Computed values

B3LYP predicts that W8SrBa7O32 (I-4) has a volumetric mass density of 6.08 g cm⁻³ and an E_compound − E_competing phases of 3 meV per atom.
HSE06 predicts that double perovskite BiLaSr2O6 has a calculated direct gap Eg^dir of 3.85 eV and a calculated Eg^SOC of 3.47 eV.
r2SCAN+rVV10 predicts that SnTb2Se4 (P2/m) has a volumetric mass density of 6.18 g cm⁻³ and an E_compound − E_competing phases of 64 meV per atom.
HSE06 gives Zn6VO16P3 (P1) a cell volume per atom of 14 Å³/atom.
r2SCAN+rVV10 gives the (10-11) surface of TiAs (P63/mmc) a surface energy per unit area of 1.6 J m-2.
r2SCAN+rVV10 gives wurtzite-kesterite ZnAg2SiS4 a cell volume per atom of 21 Å³/atom.
r²SCAN gives the (01-15) surface of Ga4Ni3Li (R-3m) (spin polarisation off) a WF of 4.1 eV.
Experiment gives Al4C3 (R-3m) a density of 2.95 g/cm³ (D71). r2SCAN+rVV10 predicts that rhombohedral Al4C3 has a volumetric mass density of 2.99 g cm⁻³, an E_compound − E_competing phases of -225 meV per atom and a cohesive energy Ec of 5.67 eV per atom.
the study of doping limits (r2SCAN, against HSE06's band edges) predicts that LaVO4 (P21/c) has a p-type doping limit above the VBM of 1.79 eV and an n-type Fermi-level pinning position below the conduction band edge of 0.28 eV.
r2SCAN+U predicts that WHf7Cr8F48 (I4/mmm) has a calculated E_gap of 0.9 eV.
r²SCAN gives brannerite-type V2ZnO6 a net magnetization of 0.0 Bohr magnetons per atom.
r2SCAN+U gives CrFeY2O6 (P21/c) an E_compound − E_competing phases of 3 meV per atom.
r2SCAN+U predicts that MgMn2(PO4)2 (P-1) has a highest magnetic moment on any atom of 4.21 Bohr magnetons, a magnetization of 0.00 T and a ferromagnetic stabilization energy relative to the lowest competing magnetic order of -4 meV per magnetic atom.
r²SCAN predicts that the (0001) surface of Y2PdZn16 (R3m) has a surface energy per unit area of 1.2 J m-2.
r2SCAN+rVV10 predicts that the (20-21) surface of NiAs-type BiPt (P63/mmc) has a WF of 4.5 eV.
r²SCAN predicts that η-Mn3N2 (I4/mmm) has an elongation of the equilibrium crystal shape of 1.21, a particle flatness (Wulff model) of 1 and a weighted surface energy of the Wulff shape of 1.067 J m-2.